Calculated properties

DD-RSH-CAM run on Ruddlesden-Popper O4SnSr2 (I4/mmm), point defect Sn_Sr (remark: further charges may be stable) finished: transition level above valence band (+2/0) = 3.29 eV, transition level below conduction band (+2/0) = 2.75 eV
r2SCAN meta-GGA run on SmCo2In (Pmma), (100) surface, ending in half a plane of Co over SmCoIn finished: surface energy = 1.38 J/m2